First-principles data

## ZrSnSi2Se6 in Pc, #7
hybrid DFT (HSE06) results
theoretical band gap: 1.67 eV

## Cd2SbAs3 in C2
hybrid DFT (HSE06) results
theoretical least direct gap: 1.39 eV

## Ni3Sb in Pm-3m, #221
DFT (r2SCAN) results
remark: the magnetic order is undecided
largest atomic moment: 0.13 μB
magnetisation: 0.09 T
size of the spin polarisation at Fermi level: 21 %
lead of parallel spins over the best other order: 1.3 meV per magnetic atom

## Mn4BeB3 in Imm2, #44
DFT (r2SCAN) results
magnetic moment: 1.14 μB/atom

## GaAlSb2 in P-4m2
r2SCAN+rVV10 results
formation energy: -0.22 eV/atom

## LuHfIrPtSb2 in R3m, #160
r2SCAN+rVV10 with the gap of HSE06, with independent particles results
film's extinction coefficient k at 248 nm: 2.26
film's refractive index n at 248 nm: 2.83

## KCuFe2O4 in P-6m2
r2SCAN+U results
magnetic moment: 0.00 μB/atom

## vysotskite (palladium sulfide) in P42/m, #84
r2SCAN+rVV10 results
shear modulus: 35 GPa
Young's modulus: 97 GPa